DFT results

Formula & Symmetry & System & Functional & Remark & Result \\
\hline
hydroxylated ($\bar{1}$11) surface of monoclinic HfO$_2$ with 2.3 terminal OH/nm² and 2.3 bridging OH/nm² & - & band of the S-C stretch of CH2 bonded to C and S (one mode per cell) at the reacting site after the step OH* + EtSH → SEt* + H2O, cell covering 1.3 square nanometres & r2SCAN+rVV10 & the product may have lower forms & mean internuclear distance r of the bonds taking part in the stretch 1.828 Å; bond-parallel Cartesian force constant k$_∥$ between the two bonded atoms 11.3 eV/Å² \\
clean monoclinic ZrO$_2$($\bar{1}$11) surface & - & ligand transfer O* + PCl3 → O-PCl2* + Cl*, which hands Cl to a top Zr atom (originally bonded to 6 O), simulation cell with a 1.33 nm² cross-section parallel to the surface & HSE06-D3(BJ)//r2SCAN+rVV10 & not checked against measurements & adsorption energy of the reactant in the initial state, negative when bound -1.24 eV \\
reaction MoCp2* → Mo(Cp)* + (Cp)* on Si-terminated hexagonal MoSi2(10-11) & - & - & rev-vdW-DF2 & this method puts whole depositions too far uphill; the surface itself rearranges & energy of reaction with all species adsorbed separately 0.09 eV \\
protonolysis reaction SiHClF$_2$(g) + HF(g) → SiHF$_3$(g) + HCl(g) & - & - & transition-state theory with Eckart tunneling on ωB97M-V//ωB97X-D3(BJ) & this method missed its lab check on rates & log10(k$_∞$/cm³ molecule⁻¹ s⁻¹) at 100 °C -27.0; log10(k$_∞$/cm³ molecule⁻¹ s⁻¹) at 200 °C -24.1; log10(k$_∞$/cm³ molecule⁻¹ s⁻¹) at 300 °C -22.2; log10(k$_∞$/cm³ molecule⁻¹ s⁻¹) at 400 °C -20.8 \\
polar orthorhombic (Pca21) HfO2 with Sc on 6.25% of the cation sites and compensating vacancies on 1.56% of the O sites & - & clamped to the polar phase's (001) plane at -2% biaxial strain, in its own lowest orientation, one quasi-random Hf30Sc2O63 cell & r²SCAN & not checked against measurements & calculated electronic band gap (counting any defect levels) 4.01 eV \\
short-circuited TiN(111)/ZrO$_2$(001)/TiN(111) capacitor with a polar Pca2_1 film and Ti-terminated electrodes & - & 8 cation planes thick, rock-salt TiN strained to fit the film, abrupt single-domain model, polarization counted from cubic fluorite, with 1/2 O added for each outermost cation at its top interface & LDA on r2SCAN+rVV10 geometries & not checked against measurements & [E(P↑) − E(P↓)]/A -0.07 J/m^2 \\
(001)-oriented anatase TiO$_2$ after surface hydroxylation (4.7 × 10¹⁴ terminal OH groups/cm²) & - & surface Ti atom (bonded to 4 O, and to 2 N of the adsorbate; 1.4 Å below the adsorbate-free surface's top heavy atom) beside the adsorbed product of the step OH* + N2H4 → NHNH2* + H2O, adsorption density 0.78 nm⁻² & r2SCAN on r2SCAN+rVV10 geometries & the real surface's full reconstruction is left out; the product may have lower forms & ground-state Bader charge of Ti 2.19 e; final-state Bader charge of Ti, including the core-hole charge 1.98 e \\
interstitial O atom beneath the RuAl(100) surface with Al termination & - & O coverage 5.6 atoms/nm² (4 per cell), most weakly bound atom at its most stable subsurface site within 2.15 Å of the surface, the rest staying adsorbed & rev-vdW-DF2 & metastable, as a structure with another adatom moved lies lower & height h of O above the top atoms of the bare surface -0.58 Å; nearest O–Al separation 1.82 Å; nearest O–Ru separation 1.96 Å; distance between O and its nearest O neighbour in the adsorbed layer 2.33 Å; Bader charge on O -1.36 e \\
wurtzite aluminium nitride & No. 186 & C on the N site complexed with C on the N site (C$_\text{N}$–C$_\text{N}$), in the q = 0 charge state & r²SCAN & - & Bader effective charge of an individual Al atom at a distance of 3.3 Å from the defect center 2.37 e; average partial charge from Bader analysis of 2 nitrogen atoms 3.5 Å away from the defect center -2.40 e; Bader effective charge of an individual N atom at a distance of 3.8 Å from the defect center -2.40 e; Bader effective charge of an individual N atom at a distance of 4.4 Å from the defect center -2.38 e \\
gaseous Hf(NiPr2)(OMe)3⁺ & - & doublet, cation of: (diisopropylamido)trimethoxohafnium & ωB97X-D3(BJ) & - & q$_{Hirshfeld}$(Hf) 0.87 e; Hirshfeld charge on the diisopropylamido ligand 0.53 e; Hirshfeld charge on each methoxy ligand -0.13 e; unpaired spin population on hafnium from Hirshfeld analysis 0.02; summed Hirshfeld spin population over the diisopropylamido ligand atoms 0.96; spin population on each methoxido ligand from Hirshfeld analysis 0 \\
the reaction Zr(N(CH3)2)3(Cp)* + H* → Zr(N(CH3)2)2(Cp)* + HN(CH3)2* on Si-terminated ZrSi2(021) (axes c < a < b) & - & - & r2SCAN+rVV10//rev-vdW-DF2 & this method puts whole depositions too far uphill & energy of reaction with all species adsorbed separately -1.16 eV \\
Al$_7$BN$_8$ & No. 8 & Pt on the Al site (Pt$_\text{Al}$), ordered compound, not a random alloy, Wyckoff site 4b, 4 × N at d$_{avg}$ = 1.90 Å & DD-RSH-CAM & spin-orbit coupling matters here, and is left out; less sure for a partly filled d or f shell & (+/0) donor level above the valence band 2.44 eV; (+/0) donor level below the conduction band 3.46 eV; (0/-) acceptor level above the valence band 3.09 eV; (0/-) acceptor level below the conduction band 2.80 eV; (-/3-) transition level above the valence band 4.03 eV; (-/3-) transition level below the conduction band 1.86 eV \\